GGA-PBEsol run on Li6SbBi (#166), Mg replacing Li (next to 1 Bi, 10 Li and 3 Sb), -0.5% biaxial strain in the (0001) plane (cubic {111}), 1 in 24 substituted (remark: doubtful) finished: net spin moment of the cell = 0.233 μB, largest spin moment on one atom = 0.004 μB
LDA run on Sc2GeSiO7 (#8), N replacing O (site 3 of 5), 14.3% N-doped finished: net spin moment of the cell = 1 μB, largest spin moment on one atom = 0.673 μB
LDA run on Mg3ICl5 (P31m), neutral Mg-on-Cl antisite (site 1 of 2), 27-atom cell (remark: doubtful) finished: net spin moment of the cell = 0.133 μB, largest spin moment on one atom = 0.035 μB
GGA-PBEsol run on 1T-Li2MnO2, N replacing O, 16.7% N-doped finished: net spin moment of the cell = 14 μB
GGA-PBEsol run on In2AlN3 (#8), neutral vacant N site (site 4 of 6), supercell of 24 atoms (remark: doubtful) finished: net spin moment of the cell = 0.161 μB, largest spin moment on one atom = 0.010 μB
GGA-PBE run on ordered Sn0.75Si0.25O2 (#148), Sb replacing Sn, substitution level 1/6 (remark: doubtful: the moment doesn't fit the electron count, so bands are partly filled on this k-mesh) finished: net spin moment of the cell = 0.531 μB, largest spin moment on one atom = 0.130 μB
GGA-PBEsol run on ScYO3 (#12), neutral vacant Y site, supercell of 30 atoms finished: net spin moment of the cell = 2.999 μB, largest spin moment on one atom = 0.522 μB
revPBE run on beta-trilithium phosphate, Sn replacing P, substitution level 1/4 finished: net spin moment of the cell = 1 μB, largest spin moment on one atom = 0.093 μB